With r2SCAN with semicore states, we obtain for an In atom (bonded to 6 O at 2.10 to 2.30 Å) in amorphous In-Ga oxide (In:Ga = 2:1) (defect-free, quenched sample 5) (remark: such values missed their lab check, which had only other elements; a learned potential made the glass) a ¹¹⁵In C_Q of -169 MHz.

With LAK on r2SCAN geometries, we obtain for an In atom (bonded to 5 O; 3.63 Å from the defect) at interstitial H (charge -1; as a hydroxyl; nearest metals In at 2.6 Å, In at 3.0 Å, In at 3.0 Å, In at 3.3 Å and In at 3.3 Å) in a-InZnO (In:Zn = 5:1) (remark: such values missed their lab check, which had only other elements; a learned potential made the glass; the structure isn't a minimum in HSE06; it may ionize in a larger cell; metals trap two of the electrons, and in HSE06 such forms are almost never as stable as charge +1; includes a lasting rearrangement of the glass) a ¹¹⁵In C_Q of 220 MHz.